Calculated properties

[LDA on r2SCAN+rVV10 geometries] 180° domain wall on the (21-30) plane in wurtzite Al₀.₆₃₀Sc₀.₃₇₀N, array of kinks spaced 2.5 cells apart on an IDB*, wall moves as the kinks move, one random distribution of the atoms over 216 sites (remark: not checked against measurements): domain-wall energy = 188 mJ/m²
[LDA on r2SCAN+rVV10 geometries] the 180° domain wall on (10-10) in wurtzite SiC, the zigzag inversion boundary IDB* (remark: not checked against measurements): domain-wall energy = 495.4 mJ/m², domain-wall sideways-motion barrier per unit area (entire wall advancing one step) = 957.5 mJ/m²
[r2SCAN on r2SCAN+rVV10 geometries] 180° domain wall on (010) in polar orthorhombic (Pca21) Hf₀.₈₇₅Zr₀.₁₂₅O₂, tetragonal pattern carried through the wall, polar layers unshifted, one random solid-solution snapshot, N = 216 sites (remark: not checked against measurements): domain-wall energy = 370 mJ/m², mean barrier for the wall to move one step, held flat (with oxygen staying in its cation tetrahedron) = 74 mJ/m²
[HSE06 on r2SCAN+rVV10 geometries] 180° domain wall on the (11-20) plane in wurtzite Al₀.₈₃₃Sc₀.₀₈₃Ga₀.₀₈₃N, armchair IDB, one randomly generated alloy supercell, N = 240 sites (remark: not checked against measurements): domain-wall energy = 271 mJ/m², average activation energy per unit wall area for moving a flat domain wall by one step = 293 mJ/m²
[r2SCAN+rVV10] 90° ferroelectric domain wall lying in the (011) plane of Pca2_1 ZrO₂ in the head-to-tail configuration, a twin that exchanges b and c, by the operation (-a,c,b) (remark: not checked against measurements): domain-wall energy = 542 mJ/m², energy barrier for collective wall migration by one step (O remains in its cation tetrahedron) = 99.7 mJ/m², 0 K critical field Ec for uniform domain wall translation without oxygen leaving its cation tetrahedron = 6.9 MV/cm, polarization change across the domain wall, O staying in its cation tetrahedron = 76.1 μC cm⁻², normal expansion at the domain wall, δ⊥ = 7 pm
[LDA on r2SCAN+rVV10 geometries] 180° domain wall on the (11-20) plane in wurtzite Al₀.₉₁₇Mg₀.₀₄₂Ti₀.₀₄₂N, armchair IDB, one randomly generated alloy supercell, N = 240 sites (remark: not checked against measurements): domain-wall energy = 286 mJ/m², average activation energy per unit wall area for moving a flat domain wall by one step = 275 mJ/m²
[HSE06 on r2SCAN+rVV10 geometries] 180° domain wall on the (10-10) plane in wurtzite Al₀.₇₅₀Mg₀.₁₆₇Ta₀.₀₈₃N, IDB* zigzag wall, one random alloy configuration, 216-site supercell (remark: not checked against measurements): domain-wall energy = 178 mJ/m², average activation energy per unit wall area for moving a flat domain wall by one step = 323 mJ/m²
[PBEsol on r2SCAN+rVV10 geometries] 180° domain wall on the (10-10) plane in wurtzite Al₀.₈₃₃Lu₀.₁₆₇N, IDB* zigzag wall, one random alloy configuration, 216-site supercell (remark: not checked against measurements): domain-wall energy = 196 mJ/m², average activation energy per unit wall area for moving a flat domain wall by one step = 444 mJ/m²
[DFT-PBEsol] 180° domain wall on (100) in polar orthorhombic (Pca21) Hf₀.₅Zr₀.₅O₂, with the tetragonal pattern kept and the polar layers shifted by half a cell, cations ordered in planes that alternate along a (remark: not checked against measurements; the cell's two walls may interact): domain-wall energy = 403.6 mJ/m², energy barrier for collective wall migration by one step (O remains in its cation tetrahedron) = 14.0 mJ/m²
[DFT-r2SCAN] 180° domain wall on the (11-20) plane in wurtzite ZnS, armchair inversion domain wall, biaxial strain of -4% normal to the polar axis (remark: not checked against measurements): domain-wall energy = 246.9 mJ/m², domain-wall sideways-motion barrier per unit area (entire wall advancing one step) = 177.5 mJ/m², polarization change from one side of the DW to the other = 142.8 μC cm⁻²
[r2SCAN on r2SCAN+rVV10 geometries] 180° domain wall on (010) in polar orthorhombic (Pca21) Hf₀.₉₁₇Y₀.₀₄₂Nb₀.₀₄₂O₂, tetragonal pattern carried through the wall, polar layers unshifted, one random solid-solution snapshot, N = 216 sites (remark: not checked against measurements; the walls aren't all flat): domain-wall energy = 338 mJ/m², mean barrier for the wall to move one step, held flat (with oxygen staying in its cation tetrahedron) = 83 mJ/m²
[r2SCAN+rVV10] the 180° domain wall on (10-10) in wurtzite Al0.833B0.167N, the zigzag inversion boundary IDB*, one random arrangement of 216 sites (remark: not checked against measurements): domain-wall energy = 256 mJ/m², average activation energy per unit wall area for moving a flat domain wall by one step = 467 mJ/m²